{"formula": "Li₂MgZr₂N₄", "sg": "R3̄m", "case": "neutral N monovacancy", "xc": "r2SCAN with the RPA's correction", "energy of a vacancy of N with the RPA's correction [eV]": 4.00}